Simulation summary

According to HSE06//r2SCAN+rVV10, the hydroxylated monoclinic HfO2(001) surface bearing 7.6 bridging OH/nm², after 0.9 OH/nm² were substituted by Cl (1.05 nm² surface cell) has an E_vac(modified) − E_vac(unmodified), each relative to the potential deep in the slab of 0.34 eV.
According to rev-vdW-DF2//r2SCAN+rVV10, initially unpassivated, dimerized silicon (100) in the buckled p(2×2) structure, after adsorbing 10.2 bromine atoms per nm² (1.18 nm² surface cell) (remark: a rebuilt layer, which a real surface needn't reach; r2SCAN+rVV10 missed its lab check on level shifts) has an E_vac(modified) − E_vac(unmodified), each relative to the potential deep in the slab of 0.54 eV.
At the RPBE//r2SCAN+rVV10 level, a rearranged form of bare β-Si3N4(0001), after replacing 2 N by 3 O at 1.3 places per nm² (1.50 nm² surface cell) (remark: a rebuilt layer, which a real surface needn't reach) shows an E_vac(modified) − E_vac(unmodified), each relative to the potential deep in the slab of 0.08 eV.